Computed values

crystal & system & theory & remark & result \\
\hline
tetragonal P42/nmc HfO$_{2}$ with Ge substituting 25% of the cations & fully relaxed, single Hf$_{24}$Ge$_{8}$O$_{64}$ SQS & HSE06 & not checked against measurements; the tetragonal cell is distorted, and is tetragonal only on average & theoretical band gap (counting any defect levels) 5.48 eV \\
rutile cell of 8 TiO$_{2}$ formula units in which germanium replaces 1 of the titanium atoms & (110) film coherently strained to RuO$_{2}$, space group Cm & DD-PBE0 on r²SCAN+rVV10 geometries & not checked against measurements; for one orientation of the dopants & theoretical band gap 3.17 eV \\
the 180° domain wall on (010) in polar orthorhombic (Pca21) ZrO2 & with the tetragonal pattern reversed and the polar layers shifted by half a cell, strained across the polar axis by +1.5% along a and 0% along b & HSE06 on r²SCAN+rVV10 geometries & not checked against measurements & theoretical band gap (of a single domain, on the supercell's k-mesh) 5.50 eV; theoretical band gap (with the walls, on the supercell's k-mesh) 5.36 eV; valence band edge relative to a single domain's 0.08 eV; conduction band edge relative to a single domain's -0.06 eV \\
layered hexagonal (held flat) GaN with Sc on 50% of the cation sites & clamped to the wurtzite phase's (0001) plane at -3% biaxial strain, one quasi-random Ga24Sc24N48 cell & LDA & the same calculation in HSE06 missed its lab check & theoretical band gap (counting any defect levels) 1.53 eV \\